DFT results

Rh2ZnGe [P4/mmm], (110) surface, 6.4 Å film | HSEsol | density of states within about 0.2 eV of the Fermi level 0.348 states/eV per atom
tetragonal Zr<sub>3</sub>GeO<sub>8</sub> [I-42m], Na replacing Zr (8-fold site), 1 in 6 | PBEsol | net spin moment of the cell 3 μB | largest spin moment on one atom 0.302 μB
tetragonal AlCo<sub>2</sub>Zr<sub>2</sub> [P4/mbm], (100) facet, 13.7 Å film | PET-OMat-S (machine-learned potential) | surface energy 1.8 J/m2
Mg2ZrTiO6 [R3] | SG4 | volume 11 Å³/atom
tetragonal MnSrSi [P4/nmm], (100) facet, 3.9 Å film | PBEsol | mean distance to the nearest neighbour 2.550 Å | distance between the film's outermost nuclei 2.296 Å | shortest distance between two atoms 2.313 Å
hexagonal Fe<sub>2</sub>Mn<sub>3</sub>Ge<sub>3</sub> [P6<sub>3</sub>/mcm] | PBEsol | density of states within about 0.4 eV of the Fermi level 0.776 states/eV per atom | spin polarisation near the Fermi level -45.08 % | largest spin moment on one atom 2.908 μB
monoclinic HfSrBaSe<sub>4</sub> [Pm] | LDA (remark: doubtful: it includes the strain energy of another functional's geometry) | energy of formation -1.6 eV/atom
orthorhombic SnSrS<sub>2</sub> [Pmn2<sub>1</sub>], (110) facet, 11.7 Å film | WC | theoretical band gap 0.5 eV
monoclinic Zn<sub>2</sub>Ca<sub>3</sub>Si<sub>4</sub> [C2/m], (010) facet, 8.2 Å film | PBEsol | surface energy 1.1 J/m2
monoclinic WNbS<sub>2</sub>Se<sub>2</sub> [Cm], neutral interstitial Cu, 24-atom cell, from the pure elements | rVV10 | defect formation energy -0.1 eV
tetragonal Au<sub>2</sub>Ti [I4/mmm], Si replacing Au, 1 in 18 | PBEsol+DMFT | largest lasting moment of a d shell in the paramagnet 0.622 μB | largest instantaneous moment of a d shell 1.710 μB
NpPt3 [P63/mmc], neutral Pt vacancy (site 1 of 2), 32-atom cell, Np-rich | PBEsol | defect formation energy 0.8 eV
tetragonal Ni<sub>4</sub>HfMg<sub>3</sub> [P4/mmm] | PBEsol | bulk modulus 104 GPa
Nb2MoO8 [P1], Sn substituting for Nb (site 2 of 2), 1 in 6 | RS-DDH (remark: doubtful) | net spin moment of the cell 0.500 μB | largest spin moment on one atom 0.272 μB
monoclinic Al<sub>5</sub>NiTi [Cm] | HSEsol | theoretical band gap 0.0 eV
rhombohedral BiSc<sub>2</sub>S [R-3m], W replacing Bi, 1 in 7 | r2SCAN | density of states within about 0.4 eV of the Fermi level 0.587 states/eV per atom